First-principles data

* cubic Li2AuSb [F-43m], +0.75% uniaxial strain along [110]: GGA-PBEsol density 7.999 g/cm³, mean distance to the nearest neighbour 2.815 Å, shortest distance from Au to its first shell of neighbours 2.815 Å, longest distance from Au to its first shell of neighbours 2.826 Å, mean transverse strain -0.269 %